According to DFT-r2SCAN, an O atom (neighbours Ga at 1.85 Å (which has 4 O), Ga at 1.88 Å (4 O), Zn at 2.05 Å (5 O); 2.89 Å from the defect) at an O vacancy with one H 3.7 Å away (charge 0; as H on metal; the missing O was bonded to 1 In and 2 Ga; the metals nearest to the vacant site are In at 1.7 Å, Ga at 1.8 Å, In at 2.7 Å, Ga at 2.8 Å and Ga at 3.2 Å) in non-crystalline In–Ga–Zn oxide with [In]:[Ga]:[Zn] = 1:2:1 (remark: a learned potential made the glass; it may ionize in a larger cell; this form is never the stable one in HSE06) has a s-orbital spin population in the atom's PAW sphere of 0.011 electrons and a p-electron spin moment of the atom within its PAW sphere of 0.056 electrons.